HSE06 run on Ba₆PN₂ (No. 2), neutral oxygen interstitial, 36-atom cell, μi = μi(pure element) (remark: doubtful: it includes the strain energy of another functional's geometry) finished: E_form = -4.5 eV
LDA run on InGa₇P₂As₆ (No. 35), neutral arsenic vacancy defect (site 2 of 3), 32-atom cell, μi = μi(pure element) (remark: doubtful: it includes the strain energy of another functional's geometry) finished: E_form = 2.8 eV
MACE-MPA-0 (machine-learned potential) run on tin germanide (SnGe₅) (No. 4), neutral hydrogen interstitial, 24-atom supercell, Sn-rich conditions finished: E_form = 0.2 eV
HSE06 run on PdSn₆Bi₂ intermetallic (No. 157), neutral native bismuth interstitial, 27-atom cell, μi = μi(pure element) (remark: doubtful: it includes the strain energy of another functional's geometry) finished: E_form = 1.1 eV
HSE06 run on Ti2Pd2InGa (P-6m2), neutral Ga vacancy, 36-atom cell, from the pure elements (remark: doubtful: it includes the strain energy of another functional's geometry) finished: E_form = 1.6 eV
r2SCAN+rVV10 run on GeSi₂ (No. 10), neutral germanium vacancy defect (site 1 of 2), 48-atom supercell, Ge-rich conditions finished: E_form = 3.8 eV
HSE06 run on Sr₃Pd₈Au intermetallic (No. 12), neutral strontium vacancy defect (16-fold site), 36-atom cell, μi = μi(pure element) (remark: doubtful: it includes the strain energy of another functional's geometry) finished: E_form = 3.1 eV
WC run on Y₈SiBi₃Te₄ (No. 166), neutral tellurium vacancy defect (site 2 of 2), 32-atom cell, μi = μi(pure element) (remark: doubtful: it includes the strain energy of another functional's geometry) finished: E_form = 4.2 eV
PET-OMat-S (machine-learned potential) run on Mo2NiAl5 (P4/mmm), neutral Ni vacancy, 32-atom cell, from the pure elements finished: E_form = 1.2 eV
revTPSS run on Mg₂Ge₃O₈ (No. 186), neutral magnesium vacancy defect (6-fold site), 26-atom cell, μi = μi(pure element) (remark: doubtful: it includes the strain energy of another functional's geometry) finished: E_form = 9.5 eV
LDA run on Sn₄Ge₄SeTe₇ (No. 1), neutral selenium-on-tellurium antisite (site 3 of 7), 32-atom cell, μi = μi(pure element) (remark: doubtful: it includes the strain energy of another functional's geometry) finished: E_form = -0.1 eV
r²SCAN run on lanthanum yttrium selenide (LaY₄Se₅) (No. 166), neutral hydrogen interstitial, 30-atom cell, μi = μi(pure element) finished: E_form = -0.2 eV
r²SCAN run on MgHgSeTe (No. 25), neutral magnesium vacancy defect, 32-atom cell, μi = μi(pure element) (remark: doubtful) finished: E_form = 4.1 eV
PBEsol run on Hf₈C₂N₃ (No. 12), neutral carbon vacancy defect, 26-atom cell, μi = μi(pure element) finished: E_form = 1.8 eV
PBEsol run on Cs3MnI5 (I4/mcm), neutral Cs vacancy (11-fold site), 36-atom cell, from the pure elements finished: E_form = 3.8 eV
PBEsol run on iron aluminum fluoride (FeAlF₆) (No. 163), neutral native aluminum interstitial, 48-atom cell, μi = μi(pure element) finished: E_form = -4.4 eV
LDA run on NpCuPO (No. 129), neutral neptunium vacancy defect, 32-atom cell, μi = μi(pure element) finished: E_form = 4.0 eV
PET-OMat-S (machine-learned potential) run on La₂Ni₂AsP (No. 187), neutral nickel vacancy defect (next to 3 As), 24-atom cell, μi = μi(pure element) finished: E_form = 0.6 eV
r²SCAN run on B2 barium monotelluride, neutral native tellurium interstitial, 32-atom supercell, Ba-rich conditions finished: E_form = 4.8 eV
r2SCAN+rVV10+SOC run on HfTiNi₂Cu₂Ga₂ (No. 115), neutral hafnium-on-copper antisite, 32-atom cell, μi = μi(pure element) (remark: doubtful: it includes the strain energy of another functional's geometry) finished: E_form = 1.5 eV
SCAN+rVV10 run on Y₂SSeH₂ (No. 164), neutral hydrogen vacancy defect, 54-atom cell, μi = μi(pure element) (remark: doubtful: it includes the strain energy of another functional's geometry) finished: E_form = 1.1 eV
HSE06 run on Rb₂AgAsS₄ (No. 2), neutral rubidium vacancy defect (8-fold site), 32-atom cell, μi = μi(pure element) (remark: doubtful: it includes the strain energy of another functional's geometry) finished: E_form = 3.9 eV
PBEsol run on hafnium tantalum niobium carbide (Hf₃TaNb₃C₇) (No. 8), neutral hafnium vacancy defect (site 3 of 3), 42-atom cell, μi = μi(pure element) finished: E_form = 6.9 eV
PET-OMat-S (machine-learned potential) run on cubic Yb₄As₃, neutral xenon interstitial, 28-atom supercell, As-rich conditions finished: E_form = 7.7 eV
rMS-RPBEl run on zirconium palladium arsenide (ZrPdAs) (No. 194), neutral palladium-on-zirconium antisite (site 2 of 2), 36-atom cell, μi = μi(pure element) (remark: doubtful: it includes the strain energy of another functional's geometry) finished: E_form = 2.5 eV
BEEF-vdW run on NaLaNiWO₆ (No. 11), neutral oxygen vacancy defect (site 2 of 4), 40-atom cell, μi = μi(pure element) (remark: doubtful: it includes the strain energy of another functional's geometry) finished: E_form = 4.1 eV
HSE06 run on Ge₈S₃SeTe₄ (No. 1), neutral tellurium vacancy defect (site 3 of 4), 32-atom cell, μi = μi(pure element) (remark: doubtful: it includes the strain energy of another functional's geometry) finished: E_form = 1.6 eV
r²SCAN run on NiAuIn₄ intermetallic (No. 123), neutral hydrogen interstitial, 24-atom cell, μi = μi(pure element) finished: E_form = 0.4 eV
r²SCAN run on ordered Sn₀.₃₇₅Ge₀.₂₅Si₀.₃₇₅ (No. 25), neutral silicon-on-tin antisite (site 2 of 3), 32-atom cell, μi = μi(pure element) finished: E_form = 0.0 eV
r²SCAN run on iridium cobalt silicide (IrCo₃Si₂) (No. 26), neutral silicon-on-cobalt antisite (next to 4 Co, 4 Ir and 5 Si), 24-atom cell, μi = μi(pure element) finished: E_form = 0.4 eV
HSE06 run on hafnium vanadium oxide (Hf₃VO₈) (No. 12), neutral oxygen vacancy defect (site 3 of 3), 36-atom cell, μi = μi(pure element) (remark: doubtful: it includes the strain energy of another functional's geometry) finished: E_form = 3.8 eV
PBEsol run on gallium aluminum nitride (GaAl₂N₃) (No. 12), neutral nitrogen vacancy defect (site 1 of 4), 48-atom cell, μi = μi(pure element) (remark: doubtful) finished: E_form = 4.7 eV